DFT results

Compound	Symmetry	Case	Functional	Elastic strain energy [meV per atom]	Average in-plane stress (tensile positive) [GPa]
2H-tungsten ditelluride	-	+0.8% biaxial strain in the (0001) plane	LDA	1.711	1.410
LuCuO2	R-3m	+1% biaxial strain in the (10-10) plane	GGA-PBEsol	2.517	2.789